amorphous mixed oxide of indium, gallium and zinc in the atomic proportions 1:2:1, O atom (of a hydroxyl; neighbours Ga at 1.88 Å (which has 4 O), Ga at 2.04 Å (3 O); H at 0.972 Å; 0.97 Å from the defect) at interstitial H (charge -1; as a hydroxyl; nearest metals Ga at 2.4 Å, Ga at 2.5 Å, In at 3.1 Å, Ga at 3.3 Å and Ga at 3.3 Å) by DFT-r2SCAN (remark: such values missed their lab check; a learned potential made the glass; metals trap two of the electrons, and in HSE06 such forms are almost never as stable as charge +1; includes a lasting rearrangement of the glass) → C_Q (e²qQ/h) of ¹⁷O -6.14 MHz, EFG asymmetry parameter η 0.84
polar o-phase (Pca21) Hf$_{0.5}$Zr$_{0.5}$O$_{2}$ (011) film with 4 layers of metal ions and vacuum on both sides, polar axis c, Hf and Zr in alternate planes, with 3 H2O taken up on each face and 1 × (H⁺ taken off on the positive face and H⁺ added on the negative face) per 37 Å² cell by r2SCAN+rVV10 (remark: not checked against measurements; some molecules are loosely bound and turn easily; sensitive to the arrangement of H) → electron potential energy in vacuum outside the positive polar surface minus that outside the negative one 0.26 eV
orthorhombic RhSi (Pnma), Be incorporated on the Si sublattice ($\mathrm{Be_{Si}}$) by PBEsol on r2SCAN geometries (remark: not checked against measurements) → Be impurity formation energy, referenced to bulk Be and bulk Si 1.20 eV
clean β-Si$_{3}$N$_{4}$(10$\bar{1}$0) surface, C atom (in C2H5Zn; bonded to 3 H and C) of reacted ZnEt2 (split into C2H5Zn (on N) and C2H5 (on Si)), coverage 0.76 per nm² by r2SCAN ΔSCF on r2SCAN+rVV10 geometries (remark: its lab check passed, but had no case like this; other products may be lower) → C 1s binding energy (referenced to the vacuum level of the adsorbate-free surface, calibrated to one measured line) 289.88 eV
Si(100)-2×1 fully terminated by H–Si–Si–H dimers, reaction Si-H* + Sn(iPr)(NMe2)3 → Si-Sn(iPr)(NMe2)2* + HNMe2 (ligand exchange on a hydrogen-ended surface), 1.18 nm² cell by RPBE//r2SCAN+rVV10 (remark: not checked against measurements; includes a rearrangement after desorption) → overall barrier height including desorption, max(E$_{j}$ − E$_{i}$) over all states i and later states j 1.16 eV
RhH(PF$_{3}$)$_{4}$(g) + 9/2 O$_{3}$(g) → Rh(s) + 4 POF$_{3}$(g) + 9/2 O$_{2}$(g) + 1/2 H$_{2}$O(g) by CCSD(T) with measured sublimation enthalpies → reaction enthalpy at 298 K -18.82 eV
4H-SiC(11$\bar{2}$0) surface covered with nitrided SiO$_{2}$, Si atom (bonded to 1 H at 1.48 Å, 1 N at 1.77 Å and 2 C at 1.91 to 1.92 Å; 3.4 Å from the defect's centre; 0.7 Å into the 4H-SiC from the interface) at interstitial H (charge +1; at the interface) in a stack by PBEsol ΔSCF on HSE06 geometries (remark: atoms' shifts narrowly missed their lab check; one small model of the interface; the frozen core made Si's shifts 12% too large in test molecules) → ΔE$_{B}$(Si 2p) relative to the mean E$_{B}$ inside the 4H-SiC without the defect 0.89 eV, Si 2p binding energy shift due to initial-state effects, relative to the line averaged over the 4H-SiC interior before the defect is introduced 0.59 eV, screening contribution to the Si 2p binding-energy shift, referenced to the average peak position inside the 4H-SiC without the defect 0.30 eV
pristine (100) face of TiC, ordered monolayer of the carboxylic acid C9H18O2 (R-COOH → RCOO* + ½ H2, R = octyl), 4.29 molecules per nm², 2 per cell by rev-vdW-DF2 → number of gauche defects in the chains 0 per cell, number of adsorbate–surface bonds averaged over the molecules 2 per molecule, average O–Ti bond length (molecule–surface) 2.06 Å
anatase TiO$_{2}$(001) hydroxylated to 4.7 terminal OH groups/nm², C atom (in C11H19O2Ti; bonded to 3 H and C; 4.4 Å above the adsorbate-free surface's top heavy atom; one of 3 alike) of the adsorbed product of the step O-Ti(C5Me5)(OMe)2* + H2O → O-Ti(C5Me5)(OH)(OMe)* + MeOH (earlier: Ti(C5Me5)(OMe)3 binds at O-H and loses OMe as MeOH), coverage 0.78 per nm² by PBEsol ΔSCF on r2SCAN+rVV10 geometries (remark: not checked against measurements; the real surface's full reconstruction is left out; the product may have lower forms) → core-level C 1s binding-energy shift (relative to C bonded to 3 H and C in gaseous Ti(C5Me5)(OMe)3) 0.84 eV
hexagonal La$_{2}$O$_{3}$, Al–N complex ($\mathrm{Al_{La}}$–$\mathrm{N_{O}}$), in its lowest form at each charge by DD-r2SCAN (remark: not checked against measurements) → trap level E$_{t}$ − E$_{v}$ (2+/-) 2.70 eV, pressure coefficient of ε(+2/-1) − E$_{V}$ -3 meV/GPa, d(E$_{C}$ − E$_{T}$)/dp, +2/-1 level 6 meV/GPa
CH$_{3}$N(CH$_{2}$)CH$_{2}$CH$_{2}$N(CH$_{3}$)CH$_{3}$(a) → CH$_{3}$N(CH)CH$_{2}$CH$_{2}$N(CH$_{3}$)CH$_{3}$(a) + H(a) on the Al-terminated (10$\bar{1}$1) face of Ni$_{2}$Al$_{3}$ by optB88-vdW//rev-vdW-DF2 (remark: not checked against measurements) → ΔE$_{r}$ (each adsorbed species calculated separately) 0.03 eV
AlN, Be–Si complex ($\mathrm{Be_{Al}}$–$\mathrm{Si_{Al}}$), charge +1, spin 1/2, about Cs symmetry, nucleus: N with 4 Al at 1.89 to 1.90 Å, 2.89 Å from the atom with the most spin, mean of 2 alike by PBEsol on HSE06 geometries → isotropic hyperfine parameter A$_{iso}$ of ¹⁴N 2.39 MHz, dipolar hyperfine coupling T of ¹⁴N (A∥ = A$_{iso}$ + 2T) 3.06 MHz, ¹⁴N NQCC 0.33 MHz, Voronoi spin population of the atom 0.057 electrons
ZnTe (F-43m), vacancy of Zn next to interstitial H, in its lowest form at each charge by DD-r2SCAN (remark: not checked against measurements) → lowest eigenvalue of the elastic dipole tensor in charge state -1, with the Fermi level at the VBM (positive for lattice expansion) -3.5 eV, second-largest principal value of the elastic dipole tensor P$_{ij}$ at q = -1 with the Fermi level at the valence band edge (positive sign for expansion) -1.7 eV, highest elastic dipole principal value for the defect with charge -1, Fermi level at the top of the valence band (expansion positive) -1.7 eV
corundum (Al$_{2}$O$_{3}$), Ni in an interstitial position ($\mathrm{Ni_{i}}$), charge -1, spin 1/2, about C1 symmetry, nucleus: Ni with 3 O at 1.97 to 2.22 Å and 4 Al at 2.18 to 2.28 Å, part of the defect and with the most spin by r2SCAN on HSE06 geometries (remark: transition-metal guests' couplings missed their lab check; this charge is never the stable one) → dipolar hyperfine parameter T for ⁶¹Ni (A$_{∥}$ = A$_{iso}$ + 2T) -16.3 MHz
GaSb, Be–Te complex ($\mathrm{Be_{Ga}}$–$\mathrm{Te_{Sb}}$), charge 0, C3v symmetry, atom: the defect's Be, with 3 Sb and 1 Te as neighbours by DFT-r2SCAN → largest wavenumber from the one-atom partial Hessian (rest of the lattice frozen) 436 cm-1, middle principal Einstein frequency of the atom with the rest of the lattice held fixed 435 cm-1, Einstein-oscillator wavenumber ν̃_E for one atom vibrating along its axis of smallest force constant in an otherwise rigid lattice 354 cm-1
Ru(0001), with a quarter layer of O in hcp hollows (2×2), band of the C-C stretch of CH bonded to two C and Ru (mixed with the bend of CH bonded to two C and Ru; the highest in wavenumber of 4 such; 2 modes per cell) at the reacting site after the step RuCp2 → Ru(C5H5)* + C5H5*, 1.0 nm² cell by DFT-PBEsol (remark: the product may have lower forms) → average length of the bonds undergoing the stretching vibration 1.433 Å
cubic AlMo$_{3}$ (Pm$\bar{3}$n), Ag incorporated on the Mo sublattice ($\mathrm{Ag_{Mo}}$) by DFT-r2SCAN → partial charge on silver from Bader analysis -0.86 e, local magnetic moment on Ag 0 Bohr magnetons, V$_{rel}$ 3.4 Å^3, nearest Ag–Mo separation 2.60 Å, nearest Ag–Al separation 2.74 Å
rhombohedral GaInZnO$_{4}$ (R3m), Be incorporated on the Ga sublattice ($\mathrm{Be_{Ga}}$), ordered model, charge +1, no free-carrier scattering, 1e20 defects/cm³, averaged over directions by r2SCAN + T-matrix and Boltzmann transport (remark: this method missed its lab check on dopants that give free carriers; the defect's scattering is probably a little low; the real, disordered material conducts heat much less well) → lattice thermal conductivity κ$_{L}$ at 200 K 28.2 W/mK, lattice thermal conductivity κ$_{L}$ at 400 K 13.4 W/mK, lattice thermal conductivity κ$_{L}$ at 600 K 8.86 W/mK
substrate-free ultrathin film of anatase-type TiO$_{2}$ (parent space group I41/amd, (101) orientation, 6 cation layers), 2×1 cell, bare, doped with 2 Gd for Ti and 1 O vacancy per 39 Å² cell, dopants in the middle layers by r2SCAN+rVV10 (remark: not checked against measurements) → layer-resolved mean bond-vector change on doping, cation layer 1 from either surface, face-averaged 0.05 Å, layer-resolved mean bond-vector change on doping, cation layer 2 from either surface, face-averaged 0.19 Å, layer-resolved mean bond-vector change on doping, cation layer 3 from either surface, face-averaged 0.53 Å
MgZnO$_{2}$ (Pmc21) with 6.25% of the Zn sites occupied by Al (1.3×10²¹ cm⁻³), ordered alloy, periodic array of neutral dopants, at the undoped r2SCAN lattice, no spin-orbit coupling by TASK on r2SCAN geometries (remark: not checked against measurements) → change in VBM energy due to doping, with the host atom cores as reference -0.028 eV, valence-band-edge spectral weight after doping 88 %, fraction of the valence band edge state on aluminum 0.0 %, shift of the conduction band minimum on doping, referenced to the host atomic cores -0.101 eV, fraction of spectral weight preserved at the conduction band edge 100 %, Al character of the CBM 0.9 %
initially bare Cu2O(111), after adsorbing 4.8 HCl per nm², 1.24 nm² cell by r2SCAN+rVV10 (remark: a rebuilt layer, which a real surface needn't reach) → number of broken back bonds per cell 11
gaseous InCl2(NH2), name: amidodichloroindium by binary-encounter-Bethe (BEB) theory on G0W0 levels//ωB97X-D3(BJ) (remark: not checked against measurements) → total electron-impact ionization cross section Q$_{ion}$(12 eV) 0.252 Å², total electron-impact ionization cross section Q$_{ion}$(15 eV) 2.09 Å², total electron-impact ionization cross section Q$_{ion}$(20 eV) 5.19 Å², total electron-impact ionization cross section Q$_{ion}$(30 eV) 9.26 Å², total electron-impact ionization cross section Q$_{ion}$(50 eV) 12.7 Å², total electron-impact ionization cross section Q$_{ion}$(70 eV) 13.4 Å²
(Ca, Nb) co-doped monoclinic HfO$_{2}$ (P21/c) with 6.25% Ca and 12.5% Nb on the cation sites, stress-free, one quasi-random Hf26Nb4Ca2O64 cell by r2SCAN+rVV10 → average AIM (Bader) charge of Nb 2.87 e, average AIM (Bader) charge of Hf 2.72 e, average AIM (Bader) charge of Ca 1.58 e, average AIM (Bader) charge of O -1.33 e
4H-SiC (P63mc), Mg on Si's site next to Ti on Si's site, 4H polytype, charge 0, spin 1, on the quasi-cubic site of Si and the quasi-cubic site of Si, about C1 symmetry, nucleus: C with 3 Si at 1.83 to 1.85 Å and 1 Mg at 2.12 Å, 3.43 Å from the atom with the most spin by DFT-HSE06 (remark: the ground state is unsure) → smallest-magnitude principal value of the ¹³C hyperfine tensor 2.69 MHz, middle principal component of the carbon-13 HFC tensor (ordered by magnitude) 3.71 MHz, ¹³C hyperfine principal value A$_{zz}$ (largest in magnitude) 40.3 MHz, core-polarization contribution to the ¹³C isotropic hyperfine coupling constant -14.6 MHz
surface reaction Si$_{3}$H$_{8}$_ad → SiH$_{3}$SiHSiH$_{3}$_ad + H_ad on Si-terminated NiSi$_{2}$(111) in the presence of 15.6 coadsorbed Ni per nm², 1.15 nm² cell by harmonic transition-state theory on RPBE//rev-vdW-DF2 (remark: the barrier may be far too high, as the path may not begin at the reactant's lowest pose) → log10 γ at 300 °C, γ = reaction probability per gas-surface collision 0.0
magnesium-doped BAs (F-43m) with a dopant concentration of 5.7×10²⁰ atoms/cm³ (1.56% of the boron replaced), periodic array of neutral dopants, at the undoped r2SCAN lattice, no spin-orbit coupling by TASK on r2SCAN geometries (remark: not checked against measurements) → E$_{VBM}$ − E$_{F}$ 0.235 eV, conduction band edge energy measured from the Fermi level 1.680 eV
CdTe, tellurium divacancy ($\mathrm{V_{Te}}$–$\mathrm{V_{Te}}$), in its lowest form at each charge by DD-r2SCAN (remark: not checked against measurements) → relaxation volume (charge state +2, electron reservoir at the VBM) 22.9 Å^3, relaxation volume for q = +2, E$_{F}$ at the CBM 49.8 Å^3, lowest (most negative or least positive) strain derivative of the formation energy among defect orientations, (001) biaxial tension, charge state +2, Fermi level at the valence band maximum -47 meV/%, biaxial strain coefficient of the defect formation energy ((001) plane, tensile positive), highest value over all orientations, charge state +2, Fermi energy at the valence-band edge -36 meV/%, strain derivative of the defect formation energy for uniaxial stress along [110] (tensile strain positive), charge state +2, E$_{F}$ at the VBM, minimum over defect orientations -34 meV/%, strain coefficient of the formation energy (tension positive) for uniaxial loading along [110] with free lateral relaxation, most positive over orientations, charge +2, Fermi level at E$_{V}$ -11 meV/%
antiferroelectric ZrPbO$_{3}$, Hf incorporated on the Pb sublattice ($\mathrm{Hf_{Pb}}$), on the 4g site with 4 O neighbours at a mean 2.50 Å, with the pure elements as reservoirs by rev-vdW-DF2 with HSE06 band edges (remark: not checked against measurements) → formation energy with the Fermi level at midgap -4.55 eV, stable charge state q at midgap E$_{F}$ 2 e
amorphous In-Ga-Zn oxide (In:Ga:Zn = 2:1:2), In atom (bonded to 5 O at 2.08 to 2.19 Å), defect-free, quenched sample 6 by r2SCAN with semicore states (remark: such values missed their lab check, which had only other elements; a learned potential made the glass) → C_Q(¹¹⁵In) -60 MHz
interstitial H near the interface of Hf$_{0.5}$Zr$_{0.5}$O$_{2}$/SiO$_{2}$ on Si(001), 0.7 Å into the amorphous SiO2 from interface 2, the first interface of SiO2 with Hf0.5Zr0.5O2, bonded to 1 O at charge +1, bonded to 1 Hf at charge -1 by DFT-HSE06 (remark: one site in one model; one charge is only metastable; the H stays a proton, with its electrons on the stack's own atoms; this method missed its lab check; includes rebonding) → mass-weighted displacement ΔQ between charge states +1 and 0 10.7 amu^½ Å
the gas-phase abstraction Ir(Me-amd)(CO)2 + OH → Ir(CH3NC(CH2)NCH3)(CO)2 + H2O, Me-amd: N,N'-dimethylacetamidinate by r2SCAN-D4//ωB97X-D3(BJ) (remark: the same calculation in ωB97M-V missed its lab check on transition metals' reaction enthalpies) → H(products) − H(reactants) at 298 K -103.6 kJ mol⁻¹
substitutional Sn on Ti sites at the (131) twin boundary in C54 TiSi$_{2}$, 2.74 solute atoms per nm², with a the shortest axis and c the longest by LAK + Landauer transport (remark: the same calculation in r2SCAN missed its lab check on pure metals' clean boundaries; the solute changed the boundary's structure; may not be converged) → excess specific resistance relative to the clean boundary 0.32 fΩ m², resistance-area product 2.23 fΩ m², mean probability of electron backscattering at the interface 58.4 %, Landauer conductance per unit cross-sectional area 0.2616 ×10¹⁵ S/m²